{"formula": "Mo(110) (clean surface)", "case": "reaction [C5H14NSi]* + GaCl3 → Cl* + [C5H14NSi]GaCl2* at a full inhibitor layer of (dimethylamino)trimethylsilane (bound by SiMe3(NMe2) → SiC5H14N* + ½ H2; 2.0 per nm²), slab cell with a surface area of 1.54 nm²", "xc": "r2SCAN+rVV10", "remark": "not checked against measurements; other bonds change too", "reaction energy before product desorption, relative to the separated reactants [eV]": -4.28}